Calculated properties

CsSrSb (cesium strontium antimonide) (P6_3/mmc, no. 194) by HSE12 → calculated Eg 1.21 eV
ZnSnAs2 (Fdd2) by r²SCAN0 → calculated Eg 1.60 eV [expt.: ZnSnAs2 (I-42d): band gap = 0.73 eV]
CdSiCl6 (R-3, no. 148) by PBEsol → calculated Eg 2.33 eV
Al6C3N2 (R-3m, no. 166) by HSE06 → calculated Eg 0.44 eV
Y4GeSe3 (P2/c, no. 13), on the lattice of Sc4GeSe3 by PBEsol → calculated Eg 0.00 eV
HfRh4In2Si (P4/mmm), +1% biaxial strain in the (001) plane by r²SCAN → calculated Eg 0.00 eV
Co4CuAg intermetallic (P4/mmm, no. 123) by mBEEF → calculated Eg 0.00 eV
C17H15NO4 (P1, no. 1), at 1.5 GPa by HSE06+D3 → calculated Eg 3.44 eV
InGa5Te3Se3 (Cm, no. 8), at 1 GPa by HSEsol → calculated Eg 1.48 eV
C18H4Cl4N4S4 (P-1), at 1 GPa by DD-r²SCANH (remark: doubtful: the k-mesh, or the interpolation on it, may be too coarse) → calculated Eg 2.20 eV
HfScLiCuSn4 (Pmm2, no. 25) by PBEsol → calculated Eg 0.00 eV
CdMnSe2 (Cm), +1.6% biaxial strain in the (001) plane, other dimensions held by PBE0 → calculated Eg 2.69 eV
Ag4Sn intermetallic (C2/m, no. 12), +3.6% biaxial strain in the (100) plane by r²SCAN → calculated Eg 0.00 eV
CsNaMnCl4Br2 (I-4m2, no. 119) by r²SCAN → calculated Eg 0.76 eV
C6H5ClN2O2 (Pc, no. 7), at 1 GPa by rVV10 → calculated Eg 1.26 eV
orthorhombic MnCoSi (Pnma) by AM05+SOC → calculated Eg 0.00 eV
Pb4SnSe3Te2 (I4mm), +2% biaxial strain in the (001) plane by HSE06 → calculated Eg 0.76 eV
Ge2Si (I4/mmm, no. 139) by HSEsol → calculated Eg 0.00 eV
SrIn2CdCl6 (strontium indium cadmium chloride) (R3, no. 146) by PBEsol → calculated Eg 3.22 eV
HfZrS2Se2 (Cm, no. 8) by HSE12s → calculated Eg 1.36 eV
Pt3Zn4 intermetallic (R-3m, no. 166) by WC → calculated Eg 0.00 eV
Ti2VW3 (P4/mmm) by mBEEF → calculated Eg 0.00 eV
Cu4Al intermetallic (P2_13, no. 198), +2% biaxial strain in the (001) plane by LAK → calculated Eg 0.00 eV
Ta3NbRu2 intermetallic (P-1, no. 2) by HISS → calculated Eg 0.00 eV